{"compound": "Ga₂InN₂As", "space_group": "P3m1", "system": "biaxial ε_∥ = -1%, (112̄0) plane", "method": "PBEsol", "unit-cell edge length a [Å]": 3.528, "unit cell dimension c [Å]": 8.853, "calculated density [g cm⁻³]": 6.159, "mean nearest-neighbor separation [Å]": 2.082, "minimum first-shell distance around In [Å]": 2.160, "first-shell In bond distance (max.) [Å]": 2.170}